Calculated properties

Y<sub>3</sub>Sc<sub>2</sub>S<sub>7</sub> (C2/m); r²SCAN; reflectance at a wavelength of 450 nm 23 %; reflectance at a wavelength of 550 nm 19 %; reflectance at a wavelength of 633 nm 15 %; reflectance at a wavelength of 650 nm 14 %
Cu3Zn (P63/mmc); r²SCAN; reflectance at a wavelength of 450 nm 63 %; reflectance at a wavelength of 550 nm 78 %; reflectance at a wavelength of 633 nm 85 %; reflectance at a wavelength of 650 nm 86 %
TaPd<sub>6</sub>Cu<sub>5</sub> (Cmmm); r²SCAN; reflectance at a wavelength of 450 nm 64 %; reflectance at a wavelength of 550 nm 62 %; reflectance at a wavelength of 633 nm 61 %; reflectance at a wavelength of 650 nm 62 %
Sn<sub>2</sub>GeSe<sub>3</sub> (Immm); r²SCAN+rVV10; reflectance at a wavelength of 450 nm 67 %; reflectance at a wavelength of 550 nm 67 %; reflectance at a wavelength of 633 nm 62 %; reflectance at a wavelength of 650 nm 62 %
BaSr<sub>2</sub>Mg<sub>2</sub>In<sub>2</sub> (R-3m); r²SCAN; reflectance at a wavelength of 450 nm 47 %; reflectance at a wavelength of 550 nm 50 %; reflectance at a wavelength of 633 nm 53 %; reflectance at a wavelength of 650 nm 52 %
Ca2YMg5 (I4/mmm); r²SCAN; reflectance at a wavelength of 450 nm 58 %; reflectance at a wavelength of 550 nm 63 %; reflectance at a wavelength of 633 nm 65 %; reflectance at a wavelength of 650 nm 65 %
Mg<sub>3</sub>Ga<sub>3</sub>Sn (Cmmm); r²SCAN; reflectance at a wavelength of 450 nm 64 %; reflectance at a wavelength of 550 nm 76 %; reflectance at a wavelength of 633 nm 82 %; reflectance at a wavelength of 650 nm 82 %
ordered TiSe<sub>0.5</sub>S<sub>1.5</sub> (Pm); r²SCAN+rVV10; reflectance at a wavelength of 450 nm 24 %; reflectance at a wavelength of 550 nm 43 %; reflectance at a wavelength of 633 nm 47 %; reflectance at a wavelength of 650 nm 46 %
La<sub>3</sub>NiAl<sub>4</sub> (Pmmn); r²SCAN; reflectance at a wavelength of 450 nm 55 %; reflectance at a wavelength of 550 nm 58 %; reflectance at a wavelength of 633 nm 57 %; reflectance at a wavelength of 650 nm 58 %
CaSc<sub>3</sub>Zr<sub>2</sub>N<sub>6</sub> (C2/m); r²SCAN; reflectance at a wavelength of 450 nm 27 %; reflectance at a wavelength of 550 nm 22 %; reflectance at a wavelength of 633 nm 15 %; reflectance at a wavelength of 650 nm 14 %
V<sub>8</sub>W<sub>3</sub>Al (R3m); r²SCAN; reflectance at a wavelength of 450 nm 56 %; reflectance at a wavelength of 550 nm 60 %; reflectance at a wavelength of 633 nm 60 %; reflectance at a wavelength of 650 nm 60 %
Sr3Ni4Ga2 (C2/m); r²SCAN; reflectance at a wavelength of 450 nm 51 %; reflectance at a wavelength of 550 nm 52 %; reflectance at a wavelength of 633 nm 54 %; reflectance at a wavelength of 650 nm 55 %
Pd<sub>3</sub>Ge (I4/mcm); r²SCAN; reflectance at a wavelength of 450 nm 56 %; reflectance at a wavelength of 550 nm 63 %; reflectance at a wavelength of 633 nm 62 %; reflectance at a wavelength of 650 nm 62 %
PdPtAgIn (F-43m); r²SCAN; reflectance at a wavelength of 450 nm 49 %; reflectance at a wavelength of 550 nm 57 %; reflectance at a wavelength of 633 nm 61 %; reflectance at a wavelength of 650 nm 62 %
CaGa6Al2 (Immm); r²SCAN; reflectance at a wavelength of 450 nm 73 %; reflectance at a wavelength of 550 nm 70 %; reflectance at a wavelength of 633 nm 67 %; reflectance at a wavelength of 650 nm 66 %
LaRhIrSi2 (I-4m2); r²SCAN; reflectance at a wavelength of 450 nm 42 %; reflectance at a wavelength of 550 nm 44 %; reflectance at a wavelength of 633 nm 46 %; reflectance at a wavelength of 650 nm 46 %